## cubic potassium tantalum oxide, Ag substituting for Ta (AgTa), Ag doping level: 25%
LDA (VWN) results
remark: doubtful: the moment doesn't fit the electron count, so bands are partly filled on this k-mesh
theoretical max. energy gap near EF: 2.150 eV
theoretical ε(lowest unoccupied) − ε(highest occupied): 0.000 eV
observed: undoped KTaO3 (perovskite, Pm-3m): band gap = 3.5 eV

## CaCoNiSi2 (100) [#119], film 7.7 angstroms in thickness
rMS-RPBEl results
remark: doubtful: the cells may differ in a second way, such as a distortion that only some of them made, so their differences needn't come from the stated change
electron work function: 4.0 eV

## In3AlGa2Sb6 [P31m]
DFT (PBEsol) results
isotropic aggregate VP: 3.787 km/s
transverse sound velocity vt of the polycrystalline aggregate: 2.089 km/s
Debye characteristic temperature from elastic data: 219.0 K

## HfTiAu8Zn6 [Cmmm]
SCAN results
remark: doubtful: it includes the strain energy of another functional's geometry
energy relative to the composition-weighted average of TiAu4Zn3 and HfAu4Zn3 in their Cmmm forms: -1.340 meV atom⁻¹

## alpha-zirconium monosilicide [#62]
DFT (PBEsol) results
DOS near EF (about ±0.4 eV): 0.310 states/eV per atom

## Mg3RhCu2 [#123]
DFT (PBEsol) results
ΔEf: -0.2 eV atom⁻¹

## CuGaW2O8 [#15], neutral Cu-site vacancy (VCu), supercell of 48 atoms
r2SCAN meta-GGA results
net spin magnetization integrated over the cell: 1 μB
largest atomic spin magnetic moment: 0.323 μB

## BaH4O2Br2 [C2/c], (001) surface, 3.8 Å film
DFT (PBEsol) results
surface energy: 0.2 J/m²

## YMn2Si2 (100) [#139], film 3.8 angstroms in thickness
DFT (PBEsol) results
mean nearest-neighbor separation: 2.448 angstrom
separation of the film's two opposite outermost atomic planes: 2.387 angstrom
minimum atomic pair distance r_min: 2.335 angstrom

## UCo3 [#12]
rVV10 results
DOS near EF (about ±0.4 eV): 1.627 states/eV per atom

## Cs5F4Cl [#12]
DFT (PBEsol) results
ΔEf: -2.5 eV atom⁻¹

## CaAu5 [#191], Pd substituting for Au (PdAu) (8-fold site), substitution level 1/30
SevenNet-0 (machine-learned potential) results
ΔE_sub: -0.3 eV

## ScCuHfSe4 [#74], Co substituting for Cu (CoCu), substitution level 1/4
r2SCAN meta-GGA results
ΔE_sub: 0.6 eV

## Pd7Ni5, thin (100)-oriented layer, thickness ~11 Å, Co replacing the outermost Ni atoms
DFT (PBEsol) results
electron work function: 5.0 eV

## TaRhCu2 [#119], neutral Ta-site vacancy (VTa), relative to the pure elements, supercell of 36 atoms
r2SCAN+SOC results
formation energy: 1.6 eV

## Cu9Zn2Ge [#123], neutral Cu-site vacancy (VCu) (site 3 of 4), supercell of 48 atoms
r2SCAN meta-GGA results
mean radial displacement of the defect's first coordination shell (positive outward): -0.025 angstrom
maximum atomic displacement in the host lattice: 0.028 angstrom

## Ba2CaAu3Sn4 [#115], neutral antisite Ca on the Ba sublattice (CaBa), relative to the pure elements, supercell of 30 atoms
DFT (PBEsol) results
formation energy: 0.6 eV

## V2TiO5 [#63]
HSE06 hybrid DFT results
average volume per atom: 11 Å^3/atom

## YbRu2P2 [I4/mmm], neutral Ru-on-P antisite, 25-atom cell, from the pure elements
MS-B86bl results
remark: doubtful: it includes the strain energy of another functional's geometry
formation energy: 3.6 eV

## filled skutterudite SrPt4Ge12, Si substituting for Ge (SiGe), Si doping level: 8.33%
HSE06 hybrid DFT results
DOS near EF (about ±0.4 eV): 0.382 states/eV per atom

## Ca3Mg2Zn2, (100) film, about 11 Å thick (on the ordered crystal's own axes), with Al for the outermost Mg
r2SCAN meta-GGA results
DOS near EF (about ±0.2 eV): 0.692 states/eV per atom

## Ti3Zn2O, (001) film, about 8 Å thick (on the ordered crystal's own axes), with Zr for the outermost Ti
HISS results
theoretical band gap Eg: 0.0 eV

## K2H6SnO6 [R-3], neutral Sn vacancy, 60-atom cell
r2SCAN+rVV10 results
theoretical max. energy gap near EF: 2.935 eV
theoretical ε(lowest unoccupied) − ε(highest occupied): 2.935 eV

## Rb2MnBr4 [#139], Cs substituting for Rb (CsRb), substitution level 1/8
PET-OMat-S (machine-learned potential) results
ΔE_sub: -0.1 eV